Computed values

Compound	Symmetry	Theory	Formation energy from the elements [eV atom⁻¹]
Cs3RhF6	R-3, no. 148	DFT (LDA)	-2.56